Pbam PbZrO3(011) on R-3m MgCN2(11-20) was studied in r²SCAN+rVV10, where its ideal work of separation (W_sep) equals 1.01 J/m², its shortest interfacial contact distance equals 1.91 Å and its interface dipole barrier equals 0.557 eV. Bi4Se3S3 [Pmc21] was studied in r²SCAN+D4, where its mean atomic volume equals 26.8 Å^3/atom. Bi4Si3O12(110) [I-43d] covered by AlInAs2(112) [P-4m2] [zincblende (110)] was studied in r²SCAN+rVV10, where its ideal work of separation (W_sep) equals 0.743 J/m², its shortest interfacial contact distance equals 1.74 Å and its interface dipole barrier equals 0.398 eV. Y2O3(110) [Ia-3] covered by ZrSi2(001) [Cmcm] was studied in r²SCAN+rVV10 (remark: this method failed a lab check: work of separation), where its ideal work of separation (W_sep) equals 1.47 J/m². Bi3Ga4As [P-43m] was studied in r²SCAN+rVV10, where its bulk modulus K equals 50 GPa. Within r²SCAN+rVV10, MoTe2(0001) [P6_3/mmc] covered by PbBrF(001) [P4/nmm] is found to have an ideal work of separation (W_sep) of 0.243 J/m², a shortest interfacial contact distance of 3.80 Å and an interface dipole barrier of -0.0475 eV. the MgSe(100) [Fm-3m]/MgS(100) [Fm-3m] heterojunction was studied in r²SCAN+rVV10 with HSE06 band edges, where its valence-band edge of MgSe above that of MgS equals 0.608 eV and its conduction-band edge of MgSe above that of MgS equals -0.690 eV. Within r²SCAN+rVV10 with HSE06 band edges, the RuGa2(111) [Fddd]/SiO2(01-11) [P3_221] heterojunction is found to have a valence-band edge of RuGa2 above that of SiO2 of 4.60 eV and a conduction-band edge of RuGa2 above that of SiO2 of -2.68 eV. Within r²SCAN+rVV10, the single-layer GaSe/TiS2 interface is found to have an unrelaxed separation energy per unit area of 0.239 J/m², an equilibrium interlayer distance deq of 3.40 Å, a contact work function of 5.98 eV and a vacuum-level shift ΔE_vac upon sheet adsorption of -0.272 eV. P-3m1 Sb2Te(0001) on Pnma CaMnO3(010) was studied in r²SCAN+rVV10 with HSE06 band edges (remark: this method failed a lab check: a barrier's change between two metals on one substrate), where its electron Schottky barrier equals -0.201 eV and its hole Schottky barrier equals 2.11 eV. the junction between InAs0.1875P0.8125 and In0.8125Al0.1875P, strained to InAs0.1875P0.8125 (110) was studied in HSE06 + SOC, where its conduction-band edge of In0.8125Al0.1875P above that of InAs0.1875P0.8125 equals 0.218 eV, its valence-band edge of InAs0.1875P0.8125 above that of In0.8125Al0.1875P equals 0.124 eV, its calculated Eg(InAs0.1875P0.8125) equals 1.16 eV and its calculated Eg(In0.8125Al0.1875P) equals 1.50 eV. Within DFT-PBEsol, Sn2Ni4Sr [I4/mcm] is found to have a net magnetization of 0.00 μB/atom. Within r²SCAN+rVV10, SrO(100) [Fm-3m] covered by Ba4Sb2O(001) [I4/mmm] is found to have an ideal work of separation (W_sep) of 0.563 J/m², a shortest interfacial contact distance of 2.67 Å and an interface dipole barrier of 1.02 eV. Pnma Co2Si(100) on Fm-3m CeO2(111) was studied in r²SCAN+rVV10 (remark: this method failed a lab check: work of separation), where its ideal work of separation (W_sep) equals 2.81 J/m². Cu2WS4(001) [I-42m] covered by BaTiO3(11-20) [R3m] was studied in r²SCAN+rVV10, where its ideal work of separation (W_sep) equals 0.341 J/m², its shortest interfacial contact distance equals 3.05 Å and its interface dipole barrier equals 0.172 eV. Within r²SCAN+rVV10, InSb(110) [F-43m] covered by Cs2PtC2(10-10) [P-3m1] is found to have an ideal work of separation (W_sep) of 0.233 J/m², a shortest interfacial contact distance of 3.82 Å and an interface dipole barrier of -2.03 eV. a NbN(10-12) [P-6m2]/Cu2ZnSnSe4(001) [I-4] stack, lattice match 4 was studied in r²SCAN+rVV10 with HSE06 band edges (remark: this method failed a lab check: a barrier's change between two metals on one substrate), where its electron Schottky barrier equals 0.121 eV and its hole Schottky barrier equals 0.642 eV. ZrPtGa [P-62c] was studied in DFT-r2SCAN, where its r²SCAN adhesion energy per unit area on copper (001) equals 3.22 J/m² and its wetting ratio with the copper (001) surface calculated using the r²SCAN meta-GGA equals 0.921. Within r²SCAN+rVV10 with HSE06 band edges, Cmcm InPO4(010) on P42/mnm MgF2(101) is found to have a valence-band edge of InPO4 above that of MgF2 of 1.60 eV and a conduction-band edge of InPO4 above that of MgF2 of -3.50 eV. Within r²SCAN+rVV10, ThCl4(101) [I4_1/amd] covered by TaBO4(110) [I4_1/amd] is found to have an ideal work of separation (W_sep) of 0.787 J/m², a shortest interfacial contact distance of 2.20 Å and an interface dipole barrier of -0.276 eV. Within r²SCAN+rVV10, Fm-3m NbN(100) on R-3 MgPdF6(21-3-2) (remark: this method failed a lab check: work of separation) is found to have an ideal work of separation (W_sep) of 3.70 J/m². Pd(111) on BaO-ended BaZrO3(001) (cubic perovskite structure) was studied in r²SCAN+rVV10, where its interlayer distance at the interface equals 2.50 Å. Within r²SCAN+rVV10, TiAl(110) [P4/mmm] covered by MoO2(010) [P2_1/c], lattice match 3 is found to have an ideal work of separation (W_sep) of 2.73 J/m², a shortest interfacial contact distance of 1.84 Å and a contact potential across the interface of 1.90 eV. Within DFT-r2SCAN, a-Al2O3 with a GaV overlayer (remark: a learned potential made the glass) is found to have a vacuum work function of the separated metal slab of 4.42 eV and an unrelaxed interfacial separation energy per unit area of 0.689 J/m².